Computed values

| crystal | space group | system | method | highest long-lived on-site d-electron moment in the paramagnetic (PM) phase [μ_B] | maximum short-time (τ = 0) d-shell moment [μ_B] | ratio of the quasiparticle effective mass to the band mass |
|---|---|---|---|---|---|---|
| ordered TiI2.5Br0.5 | No. 38 | +1% (001) biaxial strain | PBEsol+DMFT | 0.710 | 1.550 | 1.834 |
| RhNi6Ag | P4/mmm | - | PBEsol+DMFT | 0.373 | 1.224 | 2.057 |
| cobalt tungsten antimonide CoWSb2 | No. 194 | - | PBEsol+DMFT | 0.126 | 1.314 | 1.185 |
| yttrium hafnium cobalt germanide YHfCoGe2 | No. 119 | - | PBEsol+DMFT | 0.350 | 1.501 | 1.345 |